First-principles data

crystal	system	functional	remark	stable charge state across the a-InGaZnO$_4$ band gap [e]
defect complex of an oxygen vacancy and an added fluorine atom near the a-SiO$_2$/a-InGaZnO$_4$ heterointerface (model 2)	1.7 Å into the amorphous SiO2 from interface 1	DFT-r2SCAN	one site in one model; shallow levels aren't counted; a nearby site is lower; a lower state of another sort isn't counted	1